First-principles data

When the H-Cl pair (H_i–Cl_C) in 4H-silicon carbide (on the hexagonal site of C, net spin 0 μB at charge 0 and 1 μB at charge -1) is calculated with r2SCAN (remark: a lower electronic state was found; depends on the cell's size; such values missed their lab check), the relaxation energy (charge 0, from the geometry of charge -1) is 0.54 eV, the Huang Rhys factor (charge 0, from the geometry of charge -1) is 9.9, the effective phonon energy (charge 0, along the 0/-1 configuration coordinate) is 50 meV, the relaxation energy (charge -1, from the geometry of charge 0) is 0.47 eV, the Huang Rhys factor (charge -1, from the geometry of charge 0) is 9.0 and the effective phonon energy (charge -1, along the 0/-1 configuration coordinate) is 46 meV. When the vacancy-Ge pair (V_N–Ge_Al) in wurtzite aluminum nitride (net spin 0 μB at charge +2 and 1 μB at charge +1) is calculated with DD-r²SCAN (remark: such values missed their lab check), the relaxation energy (charge +2, from the geometry of charge +1) is 0.98 eV, the Huang Rhys factor (charge +2, from the geometry of charge +1) is 31, the effective phonon energy (charge +2, along the +2/+1 configuration coordinate) is 27 meV, the relaxation energy (charge +1, from the geometry of charge +2) is 1.11 eV, the Huang Rhys factor (charge +1, from the geometry of charge +2) is 29 and the effective phonon energy (charge +1, along the +2/+1 configuration coordinate) is 34 meV. When a vacancy of O next to a vacancy of O in monoclinic HfO2 (P21/c) (on the O site with 4 Hf neighbours at a mean 2.20 Å and the O site with 3 Hf neighbours at a mean 2.08 Å, net spin 0 μB at charge +2 and 1 μB at charge +1, in a metastable form at charge +2) is calculated with r2SCAN (remark: the pair isn't bound at some charges; such values missed their lab check), the relaxation energy (charge +2, from the geometry of charge +1) is 0.79 eV, the Huang Rhys factor (charge +2, from the geometry of charge +1) is 26, the effective phonon energy (charge +2, along the +2/+1 configuration coordinate) is 22 meV, the relaxation energy (charge +1, from the geometry of charge +2) is 0.78 eV, the Huang Rhys factor (charge +1, from the geometry of charge +2) is 26 and the effective phonon energy (charge +1, along the +2/+1 configuration coordinate) is 22 meV. We ran r2SCAN on Te on O's site in bixbyite In2O3 (Ia-3) (net spin 0 μB at charge +6 and 1 μB at charge +5, in a metastable form at charge +6) (remark: it has rearranged away from the named sites; a lower state was found; one charge is never the lowest (negative U); an unsure charge correction; from an extrapolated curve; such values missed their lab check) and found that its relaxation energy (charge +5, from the geometry of charge +6) is 1.48 eV. When the vacancy-As pair (V_N–As_N) in alpha-gallium nitride (net spin 0 μB at charge +3 and 1 μB at charge +2, in a metastable form at charge +2) is calculated with r2SCAN (remark: one charge is never the lowest (negative U); one charge would lose its carrier to a band; such values missed their lab check), the relaxation energy (charge +3, from the geometry of charge +2) is 0.69 eV, the Huang Rhys factor (charge +3, from the geometry of charge +2) is 34, the effective phonon energy (charge +3, along the +3/+2 configuration coordinate) is 17 meV, the relaxation energy (charge +2, from the geometry of charge +3) is 0.86 eV, the Huang Rhys factor (charge +2, from the geometry of charge +3) is 40 and the effective phonon energy (charge +2, along the +3/+2 configuration coordinate) is 19 meV. When the Ni-Se pair (Ni_i–Se_Si) in c-silicon (net spin 1 μB at charge +1 and 0 μB at charge 0) is calculated with DD-r²SCAN (remark: such values missed their lab check), the relaxation energy (charge +1, from the geometry of charge 0) is 0.05 eV, the Huang Rhys factor (charge +1, from the geometry of charge 0) is 3.1, the effective phonon energy (charge +1, along the +1/0 configuration coordinate) is 16 meV, the relaxation energy (charge 0, from the geometry of charge +1) is 0.04 eV, the Huang Rhys factor (charge 0, from the geometry of charge +1) is 3.3 and the effective phonon energy (charge 0, along the +1/0 configuration coordinate) is 13 meV. When a substitutional Pt impurity (Pt_C) in diamond (carbon) (net spin 3 μB at charge -1 and 2 μB at charge -2) is calculated with HSE06 (remark: such values missed their lab check), the relaxation energy (charge -1, from the geometry of charge -2) is 0.20 eV, the Huang Rhys factor (charge -1, from the geometry of charge -2) is 7.1, the effective phonon energy (charge -1, along the -1/-2 configuration coordinate) is 28 meV, the relaxation energy (charge -2, from the geometry of charge -1) is 0.19 eV, the Huang Rhys factor (charge -2, from the geometry of charge -1) is 6.8 and the effective phonon energy (charge -2, along the -1/-2 configuration coordinate) is 29 meV. We ran r2SCAN on substitutional Fe on the Hf site (Fe_Hf) in ordered Hf0.5Zr0.5O2 (Pc, no. 7) (net spin 6 μB at charge 0 and 5 μB at charge -1) (remark: the same atoms are lower as another defect; the spin is unsure; from an extrapolated curve; such values missed their lab check) and found that its relaxation energy (charge 0, from the geometry of charge -1) is 0.72 eV and its Huang Rhys factor (charge 0, from the geometry of charge -1) is 20. When substitutional S on the O site (S_O) in β-gallium(III) oxide (on the O site with 3 Ga neighbours at a mean 1.91 Å, net spin 0 μB at charge +4 and 1 μB at charge +3, in a metastable form at charge +4) is calculated with HSE06 (remark: it has rearranged away from the named sites; the same atoms are lower as another defect; a lower electronic state was found; one charge is never the lowest (negative U); such values missed their lab check), the relaxation energy (charge +4, from the geometry of charge +3) is 3.09 eV.